Calculations on the etch reaction AlF3(s) + 2 Htfac(g) → AlF(tfac)2(g) + 2 HF(g) (tfac = trifluoroacetylacetonate) of AlF$_3$ bulk in R-3c with RPBE//r2SCAN+rVV10 (remark: only r2SCAN+rVV10 has a lab check's verdict) yield an overall reaction energy per atom removed of 1.36 eV.
Calculations on the ligand transfer F* + SiHCl(CH3)2 → H* + SiFCl(CH3)2, which hands H to a top Li atom (originally bonded to 5 F) on LiF(100) (1.18 nm² cell) with r2SCAN+rVV10 (remark: the saddle may be that of another motion) yield a zero-point correction to the activation barrier (from the adsorbed state) of -0.10 eV and a zero-point correction to the transition-state energy (relative to the separated reactants) of -0.09 eV.
With r2SCAN, we obtain for interstitial O near the interface of amorphous ZrO2 on amorphous Al2O3 (2.6 Å into the amorphous Al2O3 from interface 2, bonded to 2 Al + 1 O at charge +2, bonded to 3 Al at charge -2, Fermi level at the VBM of amorphous ZrO2, against O2 molecules) (remark: one site in one model; the defect moves or rebonds away from this site; its depth differs with its charge; not checked against measurements) a formation energy (charge -1) of 2.23 eV.
Calculations on the loss of one H atom from adsorbed HCOOH to the Ru(0001) surface, leaving COOH* and H*, at a PF$_3$ precoverage of 2.9 per nm² (1.02 nm² cell) with harmonic transition-state theory on r2SCAN+rVV10//rev-vdW-DF2 (remark: the same calculation in rev-vdW-DF2 missed its lab check on clean surfaces' barriers) yield a log10 of the forward rate constant in s⁻¹ (200 °C) of 11.2, a log10 of the forward rate constant in s⁻¹ (300 °C) of 11.4, a log10 of the forward rate constant in s⁻¹ (400 °C) of 11.5 and a log10 of the backward rate constant in s⁻¹ (300 °C, per site at unit coverages) of 4.7.